Simulation summary

HSE06 run on Al4P3N (#215) (remark: doubtful: it includes the strain energy of another functional's geometry) finished: alloy formation enthalpy from the F-43m parent compounds AlP and AlN = 192.9 meV per atom